DFT results

At the r2SCAN meta-GGA level, orthorhombic CdSiN$_2$ [Pna2$_1$] (temperature: 900) shows a r2SCAN Boltzmann-transport lattice thermal conductivity κ$_l$ along the best-conducting direction at 900 K of 7.51 W/mK, an isotopically pure average lattice thermal conductivity at 900 K (r2SCAN, BTE) of 7.13 W/mK, a four-phonon (4ph) share of scattering among the phonons responsible for heat transport at 900 K from the Peierls–Boltzmann equation in r2SCAN of 13.2 %, a phonon mean free path at 50% cumulative lattice thermal conductivity at 900 K (BTE, r2SCAN) of 95.8 nm, a lattice thermal conductivity along the a axis at 900 K from the Boltzmann transport equation with r2SCAN of 6.43 W/mK and a BTE-calculated b-direction phonon thermal conductivity κ$_{ph}$ at 900 K in r2SCAN of 7.24 W/mK.